| Crystal | Symmetry | System | Method | ΔH relative to P4/mmm [meV per atom] |
|---|---|---|---|---|
| Ba2ZrSnO6 | Fm-3m | under 8 GPa | MACE-MPA-0 (machine-learned potential) | -20.90 |